Simulation summary

Calculations on an O atom (bonded to 2 In and 2 Zn; 2.69 Å from the defect) at an O vacancy holding one H (charge -1; as H on metal; the missing O was bonded to 1 In, 1 Ga and 2 Zn; nearest metals Zn at 1.7 Å, Zn at 1.8 Å, Ga at 1.8 Å, In at 2.6 Å and Zn at 3.3 Å) in a-InGaZnO4 model prepared by cooling at 270 K/ps with LAK on r²SCAN geometries (remark: such values missed their lab check; a learned potential made the glass; it may ionize in a larger cell; metals trap two of the electrons, and in HSE06 such forms are almost never as stable as charge +1) yield an oxygen-17 quadrupolar coupling C_Q of 2.76 MHz.

Calculations on anatase TiO2:Al,V (1 Al and 1 V at Ti sites, 16-formula-unit cell) (lowest-energy configuration found, relaxed to zero stress, space group P1, parent anatase axes with a ≤ b, single domain at 0 K and constant strain) with PBEsol (remark: the same calculation in r2SCAN+rVV10 missed its lab check; the cell is polar, so this may be a frozen ferroelectric's response) yield a large-signal εr (E ∥ a, ±1 MV/cm) of 54.2, an a-axis polarisation induced by a field of 1 MV/cm in the less polarisable sense of 4.54 μC/cm2, a dielectric energy density under 1 MV/cm applied in the less polarizable sense along a of 2.25 J/cm³, a ΔPa at E = 1 MV/cm (softer polarity) of 4.88 μC/cm2 and an energy-storage density W at E = 1 MV/cm (E ∥ a, softer sense) of 2.49 J/cm³.

With r2SCAN, we obtain for V_O near the a-SiO2/a-InGaZnO4 interface (4.3 Å into a-InGaZnO4 from interface 2, 4 Zn neighbors, EF = E_VBM(a-InGaZnO4), O2 molecule reference) (remark: one site in one model; includes a wider rearrangement of the stack; not checked against measurements) a formation energy, charge state 0 of 3.83 eV.

Calculations on a hafnium substitutional on aluminum in alpha-Al2O3 (R-3c) with HSE06 (remark: this method missed its lab check on levels) yield a zero-phonon line for hole capture in charge state 0 of 6.76 eV, a reorganization energy for hole capture by the q = 0 defect of 1.06 eV, an avg. phonon energy (h⁺ capture at q = 0) of 90 meV, a Huang–Rhys factor S (lower bound, hole capture, q = 0) of 11.8, a ΔEb (classical, nonradiative hole capture, q = 0) of 7.65 eV and a luminescence peak if a centre of charge 0 captures a hole radiatively of 5.70 eV.

Calculations on the gas-phase reaction PI3 + NH3 → PI2(NH2) + HI with CCSD(T)//PBE0-D3(BJ) (remark: not checked against measurements) yield an enthalpy of reaction at 298 K of 18.0 kJ mol⁻¹.

With DD-RSH-CAM + a hydrogenic model with r²SCAN's band mass, we obtain for interstitial Al in 2H-WSe2 (P63/mmc) (remark: a lower state may be missing; this method missed its lab check) a transition level ε(0/1+) measured from the VBM of 1.45 eV and a transition level ε(0/1+) measured down from the CBM of 0.06 eV.

With binary-encounter-Bethe (BEB) theory on Hartree-Fock orbitals with an ωB97M-V threshold, we obtain for gaseous Mo(MeCp)(NO) (name: (methylcyclopentadienyl)(nitrosyl)molybdenum) (remark: not checked against measurements; its ionization threshold is unsure; Hartree-Fock's electronic state may differ from DFT's; a ground state's spin is unsure) a total EI cross section (50 eV) of 19.3 Å², a total EI cross section (70 eV) of 20.6 Å², a total EI cross section (100 eV) of 20.3 Å², a total EI cross section (200 eV) of 16.5 Å², a total EI cross section (500 eV) of 9.82 Å² and a total EI cross section (1000 eV) of 6.00 Å².

With ωB97M-V//ωB97X-D3(BJ), we obtain for the gas-phase dissociative ionization e⁻ + SiH2(SMe) → SiH(SMe)⁺ + H + 2 e⁻ (remark: not checked against measurements) a thermodynamic energy threshold E_thr at 0 K of 10.64 eV.

With transition-state theory on HSE06-D3(BJ)//r²SCAN+rVV10, we obtain for H2 adsorbed on a full inhibitor layer of CF3COOH (bound by CF3COOH + OH* → C2O2F3* + H2O; 0.7 per nm²) on methylated a-SiO2 (SiOCH model) with 2.8 Si-CH3 and 1.4 OH per nm² (slab cell with a surface area of 1.45 nm²) (remark: r2SCAN+rVV10 missed its lab check on layers' densities and losses; one patch of a glass that a learned potential made; the slab may have a lower form) an Arrhenius Ea for molecular desorption at 250 °C of 0.02 eV, a decadic logarithm of the molecular desorption rate constant in s⁻¹ at 150 °C of 11.8, a decadic logarithm of the molecular desorption rate constant in s⁻¹ at 250 °C of 11.9, a decadic logarithm of the molecular desorption rate constant in s⁻¹ at 350 °C of 11.9 and a decadic logarithm of the molecular desorption rate constant in s⁻¹ at 450 °C of 11.9.

With ωB97X-D3(BJ), we obtain for the product complex of the gas-phase silylation ScCp2Cl + SiH4 → Sc(SiH3)Cp2 + HCl (total electron spin 0) a H–Cl separation for the bond created by the reaction of 1.32 Å and a Mayer bond index of the H-Cl bond that the reaction creates of 0.82.

Calculations on wurtzite GaN with Sc on 16.7% of the cation sites ((0001) film at -3% biaxial strain, one quasi-random Ga40Sc8N48 cell, lowest unconstrained path found for polarization reversal in 48 formula units) with LDA (remark: not checked against measurements) yield an activation barrier for ferroelectric switching of 115.9 meV per formula unit.

With r2SCAN, we obtain for a complex of an oxygen vacancy and interstitial hydrogen in monoclinic HfZrO4 (Pc) (polar orthorhombic, layer-by-layer Hf/Zr ordering on (001), defect charge -1, O site (nearest neighbors: 2 Hf at 2.13–2.25 Å, 2 Zr at 2.13–2.26 Å)) (remark: such values missed their lab check) an initial-state O 1s BE shift vs. pristine bulk (one atom, 2.4 Å from defect center) of -0.12 eV, an initial-state O 1s core-level binding-energy shift relative to the perfect crystal (single atom 2.5 Å from the defect center, lower value of the 2 inequivalent sites at that distance) of -0.21 eV, an initial-state O 1s core-level binding energy shift relative to the pristine crystal for an atom 2.5 Å from the defect center (higher value of 2 inequivalent site types at that distance) of -0.10 eV, an initial-state O 1s BE shift vs. pristine bulk (one atom, 2.7 Å from defect center) of -0.21 eV, an initial-state O 1s core-level binding-energy shift relative to the perfect crystal (single atom 2.8 Å from the defect center, lower value of the 2 inequivalent sites at that distance) of -0.06 eV and an initial-state O 1s core-level binding energy shift relative to the pristine crystal for an atom 2.8 Å from the defect center (higher value of 2 inequivalent site types at that distance) of 0.04 eV.